Calculated properties

According to ωB97M-V//ωB97X-D3(BJ), the gas-phase dissociation WS2 → WS + S (remark: not checked against measurements; a ground state's spin is unsure) has a BDE at 0 K of 5.00 eV.
At the CCSD(T)//ωB97X-D3(BJ) level, the gas-phase dissociation SnH3(SiMe3) → SnH3 + SiMe3 (remark: not checked against measurements) shows a BDE at 0 K of 2.97 eV.
According to ωB97M-V//ωB97X-D3(BJ), the gas-phase dissociation SiMe2(NMe2)2 → SiMe2(NMe2) + NMe2 (remark: not checked against measurements) has a BDE at 0 K of 4.17 eV.
At the B2GP-PLYP-D3(BJ)//ωB97X-D3(BJ) level, RuCl2Br → RuCl2 + Br (gas phase) (remark: not checked against measurements) shows a BDE at 0 K of 2.01 eV.
At the ωB97M-V//ωB97X-D3(BJ) level, the gas-phase dissociation Ni(CO)3(py) → Ni(CO)2(py) + CO (py: pyridine) (remark: not checked against measurements) shows a BDE at 0 K of 0.92 eV.
According to PBE0-D3(BJ)//ωB97X-D3(BJ), the gas-phase dissociation BMe(NMe3) → B(NMe3) + CH3 (remark: not checked against measurements) has a BDE at 0 K of 3.47 eV.
According to ωB97M-V//ωB97X-D3(BJ), the gas-phase dissociation GeMeCl3 → GeCl3 + CH3 (remark: not checked against measurements) has a BDE at 0 K of 3.35 eV.
According to r2SCAN-D4//ωB97X-D3(BJ), CHF2CHF → C2HF3 + H (gas phase) (parent molecule: 1,2,2-trifluoroethyl radical) (remark: not checked against measurements) has a BDE at 0 K of 1.96 eV.